tetragonal ordered Ge0.5Si0.5C (space group #115), Ge-site Sb, 1-in-8 replacement
functional: PBE
computed widest gap near the Fermi level: 1.380 eV
computed gap between filled and empty levels: 0.000 eV

orthorhombic ordered Ga0.6Al0.4As0.2Sb0.8 (space group #44), neutral Ga antisite on the Al site (next to 2 As and 2 Sb), 50-atom host supercell
functional: HSE06
computed widest gap near the Fermi level: 1.066 eV
computed gap between filled and empty levels: 1.066 eV

trigonal BeZnO2 (space group #156)
functional: PBE
computed widest gap near the Fermi level: 2.147 eV
computed gap between filled and empty levels: 2.147 eV

tetragonal zirconia
functional: LDA
computed widest gap near the Fermi level: 3.978 eV
computed gap between filled and empty levels: 3.978 eV
measured: band gap = 5.8 eV (tetragonal)